Computed values

At the RPBE//rev-vdW-DF2 level, N$_{2}$O* → NO* + N* on Mo(110) (remark: it probably has a faster way to split; only an estimate, as no saddle converged; a reactant or product has no intact minimum) shows an E$_{a}$,app (from the gas-phase reactant) of -1.42 eV.